formula & case & theory & remark & E$_B$(Zr 3d5/2) (adsorbate-free surface E$_{vac}$ = 0, calibrated to one experimental line) [eV] \\
\hline
hydroxylated monoclinic ZrO2(-111), with 4.5 bridging OH per nm² & surface Zr atom (bonded to 6 O, and to N of the adsorbate; 1.5 Å below the adsorbate-free surface's top heavy atom) beside intact adsorbed SiH(NMe2)3, coverage 0.75 per nm² & PBEsol ΔSCF on r²SCAN+rVV10 geometries & its lab check passed, but had no case like this; its calibration, in a metal, may not carry over; a bond of the surface opens; less sure for a transition metal in a compound & 185.61 \\